DFT results

With r2SCAN, we obtain for La2Bi3Te3I9 (Cm, No. 8) a calculated energy band gap of 1.7 eV.
Calculations on PbPoO3 (R3m, No. 160) with r2SCAN yield a calculated energy band gap of 1.3 eV.
With r2SCAN+rVV10, we obtain for selenium(IV) oxide (SeO2) (Pnma, No. 62) a calculated energy band gap of 3.7 eV.
Calculations on MoTe (P6_3/m, No. 176) with r2SCAN+rVV10 yield a ΔEf of -0.2 eV per atom.